| formula | space group | case | method | remark | result |
|---|---|---|---|---|---|
| NaTaSiO$_{5}$ | C2/c | - | r2SCAN | - | B$_{0}$ 105 GPa |
| Mg$_{5}$Tc$_{2}$N$_{8}$ | Pm | copper interstitial defect (Cu$_{i}$) | r2SCAN | with one Mg atom pushed out of its site | partial atomic volume of a single added Cu atom -4.2 Å3 |
| MgIr | Pm-3m | - | r²SCAN+rVV10 | - | formation enthalpy -0.26 eV/atom |
| CrB2O6 | Pnma | - | r2SCAN | - | crystal density 2.46 g/cm³; decomposition energy ΔE$_{d}$ (compound minus competing phases) 40 meV per atom; E$_{coh}$ 5.78 eV/atom |
| TaSiP (001) | P4/nmm | - | r2SCAN | - | WF 5.40 eV |
| Sr2MgO2F2 | I4/mmm | - | r2SCAN | - | formation enthalpy -3.36 eV/atom |
| ZnGa$_{4}$SnSi$_{3}$O$_{15}$ | P2$_{1}$/m | - | HSE06 | - | net spin moment 0.00 μB per atom |
| MnCoAl2 | R-3m | - | r2SCAN | - | formation enthalpy -0.37 eV/atom |
| Cu$_{15}$Cd$_{8}$InSi$_{8}$Te$_{8}$S$_{24}$ (011) | P1 | - | r2SCAN | - | surface energy σ 0.34 J m⁻² |
| Zr$_{8}$Ge$_{8}$Sb$_{2}$AsTe$_{5}$ | P1 | - | r2SCAN | - | modulus of rigidity 62 GPa; elastic modulus (E) 153 GPa |
| CaBi$_{2}$O$_{6}$ | P$\bar{3}$1m | - | r²SCAN+rVV10 | - | computed E$_{gap}$ 1.60 eV |
| V$_{6}$Mo$_{5}$Ru (001) | Immm | - | r2SCAN | - | surface energy σ 2.94 J m⁻² |